Simulation summary

Compound	Symmetry	System	Theory	Remark	E_f [eV/atom]
SrIrGe3	I4mm, No. 107	-	SevenNet-0 (machine-learned potential)	-	-0.54
TiSn2S2Se4	C2/m, No. 12	-	PET-OMat-S (machine-learned potential)	doubtful: it includes the strain energy of another functional's geometry	-0.55
Y3PSbAs	C2/m	-	r2SCAN+D3(BJ)	doubtful: it includes the strain energy of another functional's geometry	-1.69
ScZrFeGe2	C2/m	-	DFT-r2SCAN	-	-0.63
Ag4Cu	C2/m, No. 12	-	DFT-PBEsol	-	0.04
Sc6As4SeS	C2, No. 5	-	vdW-DF-cx	doubtful: it includes the strain energy of another functional's geometry	-1.69
Co4CuSe8	F-43m, No. 216	-	MACE-MPA-0 (machine-learned potential)	-	-0.31
TlHgGaF6	P312	-	DFT-r2SCAN	-	-2.26
NiCuF6	R-3, No. 148	-	DFT-PBEsol	-	-1.48
LaAuN	P4/nmm, No. 129	-	PET-OMat-S (machine-learned potential)	-	-0.93
Rb3NbS2Te2	Fmm2, No. 42	-	PET-OMat-S (machine-learned potential)	-	-1.03
Ca2HFBrCl	I212121	-	optB88-vdW	-	-2.63
AgAl3In2Se8	P-4, No. 81	-	rVV10	doubtful: it includes the strain energy of another functional's geometry	-0.63
Co3NiSiGe	Pmn2_1, No. 31	-	DFT-HSE06	doubtful: it includes the strain energy of another functional's geometry	-0.24
Zr3NbS8	R-3m, No. 166	2D sheet, number of layers: 1	DFT-r2SCAN	doubtful: it includes the strain energy of another functional's geometry	-1.61
TaCo4Al5	P4/mmm	-	DFT-HSE06	doubtful: it includes the strain energy of another functional's geometry	-0.42
Ta3MoGa2C2	P3m1	-	vdW-DF3-opt1	doubtful: it includes the strain energy of another functional's geometry	-0.47
Sc10Sb3As5Se2	Pm, No. 6	-	BEEF-vdW	doubtful: it includes the strain energy of another functional's geometry	-1.25
Cs2SnBr2Cl2I2	Fmmm	-	DFT-PBEsol	-	-1.37
perovskite LuGaO3	-	-	r2SCAN+rVV10	-	-3.05
Cu4HfZrSe6	Pm, No. 6	-	mBEEF	doubtful: it includes the strain energy of another functional's geometry	-0.76
Ca8Rh	Fm-3m	-	DFT-r2SCAN	-	-0.14
SrCaMg4O6	C2/m	-	mBEEF	-	-2.93
CaSn2Te3	P-3m1, No. 164	-	SOGGA	doubtful: it includes the strain energy of another functional's geometry	-0.68